orthorhombic ZrNF in Pmmn
functional: rev-vdW-DF2
energy of formation: -2.62 eV/atom

monoclinic Cs3NiSiO5 in P2_1
functional: r²SCAN+U
energy of formation: -1.97 eV/atom